Simulation summary

1. Mg3Zn4Si2 (#189): OFR2 E_f -0.05 eV/atom